Computed values

SrSnSO6 (P312, no. 149) / RPA@r²SCAN / formation energy per atom: -1.8 eV atom⁻¹
ordered Na0.5Li0.5SnI3 (R3, no. 146) / DFT-PBEsol / density ρ: 4.621 g/cm3 / average distance from each atom to its closest neighbor: 3.027 Å / unit-cell parameter a: 7.745 Å / unit-cell parameter c: 21.35 Å / mean distance between the iodine site and the 4 closest atoms: 3.115 Å
BaPt2Cu2 (I4/mmm, no. 139) / HSE12 / V/N: 20 Å³/atom
La3Tl3SeS2Te3 (Cm, no. 8) / rVV10 / hole conductivity effective mass (directional harmonic mean): 0.346 m0
CaLa2Ru (R-3m, no. 166) / DFT-PBEsol / formation energy per atom: -0.1 eV atom⁻¹
ordered Sn0.5Ge2.5N4 (F-43m, no. 216) / BEEF-vdW (remark: without LO-TO splitting) / highest optical phonon frequency at Γ: 845 1/cm
InTaO4 (C2/m), +1.5% uniaxial strain along [010] / DFT-HSE06 / theoretical lowest direct band-gap energy E_dir: 5.721 eV / strain energy per atom: 2.301 meV/atom / σ (uniaxial, tension positive): 3.444 GPa
AlB2P3 (P3m1), +0.75% uniaxial strain along [0001] / DFT-r2SCAN / V/N: 14 Å³/atom
Mg2BN2Br (C2/c) / DFT-HSE06 / formation energy per atom: -1.2 eV atom⁻¹
ordered SrBr0.25Cl0.75I (P1, no. 1) / DFT (LDA) / electron band mass: 0.32 m0
Ti2MoB6 (P6/mmm, no. 191) / DFT-HSE06 / density of states within about 0.2 eV of the Fermi energy: 0.280 states/eV per atom
HgIn4Sb4S (R3m, no. 160) / PET-OMat-S (machine-learned potential) / V/N: 35 Å³/atom